Computed values

Compound & Symmetry & System & Functional & Remark & Average of the 3 shortest interatomic distances from the Ba site [angstrom] \\
\hline
BaPbCdO$_{2}$Cl$_{2}$ & #8 & at the lattice parameters of SrPbCdO$_{2}$Cl$_{2}$ & DFT-r2SCAN & doubtful: two programs disagree under PBEsol & 2.556 \\